compound  space group  system  functional  remark  result
Co-Ni-Fe compound Co₃NiFe₈  Pm3̄m  -  DFT (PBEsol)  -  density of states within about 0.4 eV of the Fermi level 0.903 states/eV per atom; spin polarisation near the Fermi level -51.07 %; largest spin moment on one atom 2.674 μB
Ga1 In1 P1 Sb1  Cm  -  DFT (PBEsol)  -  density of states within about 0.4 eV of the Fermi level 0.083 states/eV per atom
Ge2 Si8 Ta2 W3  Fmm2  -  DFT (r2SCAN)  -  density of states within about 0.4 eV of the Fermi level 0.237 states/eV per atom
HfTiSi₂ (hafnium titanium silicide)  P2₁/m  -  DFT (r2SCAN)  doubtful: the average over energy may be far from the value at the Fermi level itself, and can even change the other way  density of states within about 0.4 eV of the Fermi level 0.334 states/eV per atom
Ti₃NiSi₄ (titanium nickel silicide)  Pmc2₁  -  DFT (r2SCAN)  -  density of states within about 0.4 eV of the Fermi level 0.499 states/eV per atom
NbWS₄ (niobium tungsten sulfide)  -  ultrathin sheet  GFN1-xTB (tight binding)  -  density of states within about 0.4 eV of the Fermi level 0.574 states/eV per atom
D022 TiAl3  I4/mmm  Ge substituting for Al (site 2 of 2), 1 in 27  DFT (PBEsol)  -  density of states within about 0.4 eV of the Fermi level 0.410 states/eV per atom
Sn-Cu-Au compound Sn₄CuAu₃  P3̄m1  -  DFT (PBEsol)  -  density of states within about 0.4 eV of the Fermi level 0.367 states/eV per atom